HSE06 gives an O vacancy (charge +1; the missing O was bonded to 1 In, 1 Ga and 2 Zn; nearest metals Ga at 1.8 Å, Zn at 2.0 Å, In at 2.3 Å, Zn at 2.6 Å and Ga at 3.5 Å) in amorphous InGaZnO4 with a low mass density of 5.53 g cm⁻³ (remark: not checked against measurements; a learned potential made the glass) an E(q) − [E(q+1) + E(q−1)]/2 (positive means charge state q is never stable) of 0.52 eV.

HSE06 gives an O vacancy holding one H (charge 0; as H on metal; the missing O was bonded to 2 Ga and 1 Zn; nearest metals Zn at 1.6 Å, Ga at 1.9 Å, Ga at 2.2 Å, Zn at 3.3 Å and Zn at 3.6 Å) in amorphous ternary oxide containing gallium and zinc in a mole ratio of 2 to 1 (remark: not checked against measurements; a learned potential made the glass) an E(q) − [E(q+1) + E(q−1)]/2 (positive means charge state q is never stable) of 1.47 eV.

HSE06 predicts that an O vacancy (charge +1; the missing O was bonded to 1 Ga and 3 Zn; nearest metals Ga at 1.8 Å, Zn at 2.1 Å, Zn at 2.7 Å, Ga at 2.8 Å and Zn at 3.1 Å) in amorphous Ga-Zn oxide (Ga:Zn = 1:1) (remark: not checked against measurements; a learned potential made the glass) has an E(q) − [E(q+1) + E(q−1)]/2 (positive means charge state q is never stable) of 0.59 eV.

HSE06 gives an O vacancy holding one H (charge 0; as H on metal; the missing O was bonded to 3 Zn; nearest metals Zn at 1.6 Å, Zn at 1.7 Å, Zn at 2.8 Å, Zn at 3.1 Å and In at 3.2 Å) in amorphous ternary oxide containing indium and zinc in a mole ratio of 1 to 2 (remark: not checked against measurements; a learned potential made the glass) an E(q) − [E(q+1) + E(q−1)]/2 (positive means charge state q is never stable) of 1.31 eV.

HSE06 predicts that an O vacancy (charge +1; the missing O was bonded to 2 In and 2 Ga; nearest metals In at 2.0 Å, In at 2.4 Å, Ga at 2.4 Å, Ga at 2.7 Å and Zn at 3.1 Å) in a-InGaZnO (In:Ga:Zn = 2:3:1) (remark: not checked against measurements; a learned potential made the glass; it may ionize in a larger cell) has an E(q) − [E(q+1) + E(q−1)]/2 (positive means charge state q is never stable) of 1.14 eV.

HSE06 gives an O vacancy holding one H (charge 0; as H on metal; the missing O was bonded to 1 Ga and 3 Zn; nearest metals Zn at 1.8 Å, Ga at 1.8 Å, Zn at 2.9 Å, Zn at 3.4 Å and Zn at 3.4 Å) in a-InGaZnO (In:Ga:Zn = 1:1:2) (remark: not checked against measurements; a learned potential made the glass) an E(q) − [E(q+1) + E(q−1)]/2 (positive means charge state q is never stable) of 1.61 eV.